Simulation summary

| Compound | Space group | System | Theory | Remark | Result |
|---|---|---|---|---|---|
| Ni2PtRu3 | #51 | - | rSCAN | - | density of electronic states g(E) within roughly 0.4 eV on either side of the Fermi level 1.369 states/eV per atom |
| Ni4MoV | #59 | - | HISS | - | density of electronic states g(E) within roughly 0.4 eV on either side of the Fermi level 0.486 states/eV per atom |
| ordered Zr0.5Ti2.5S4 | #65 | - | GFN1-xTB (tight binding) | - | density of electronic states g(E) within roughly 0.4 eV on either side of the Fermi level 2.958 states/eV per atom |
| Pb2Pd2U | #139 | - | PBEsol+SOC | - | density of electronic states g(E) within roughly 0.4 eV on either side of the Fermi level 1.686 states/eV per atom; maximum local spin moment 2.230 μB; largest orbital moment magnitude on any atom 3.665 μB |
| Pt4UB | #191 | (11-20) biaxial strain, ε = +1% | HISS | doubtful: the cells may be in different spin or electronic states, so their differences needn't come from the stated change | density of electronic states g(E) within roughly 0.4 eV on either side of the Fermi level 0.271 states/eV per atom; electron spin polarization in an energy window around EF 3.06 %; maximum local spin moment 2.041 μB |
| CoMnV6 | #65 | P4/mmm-ordered | r²SCAN+rVV10 | - | density of electronic states g(E) within roughly 0.4 eV on either side of the Fermi level 0.828 states/eV per atom |
| TaCaO3 | #140 | with the lattice vectors of SrTaO3 | DFT (PBEsol) | - | density of electronic states g(E) within roughly 0.4 eV on either side of the Fermi level 0.299 states/eV per atom |
| NbW3S6Te2 | #44 | - | r²SCAN+D3(BJ) | - | density of electronic states g(E) within roughly 0.4 eV on either side of the Fermi level 0.313 states/eV per atom |